Simulation summary

Compound	Space group	Method	Mean atomic volume [Å^3/atom]
orthorhombic OsIr2	No. 71	r2SCAN meta-GGA	14
orthorhombic Li2AgI3	No. 36	HSE06 hybrid DFT	34
monoclinic K2Ni2Si2O7	No. 12	r2SCAN+U	14
Fe2Ga	Pnma	r2SCAN meta-GGA	12
Sc2CoGa	Fm-3m	r2SCAN meta-GGA	17
KMn2(PO4)3	R-3	r2SCAN+U	12
monoclinic Cu23ZnThAs7S32	No. 8	r2SCANh	18
cubic Sr2CoAlO6	No. 225	r2SCAN meta-GGA	11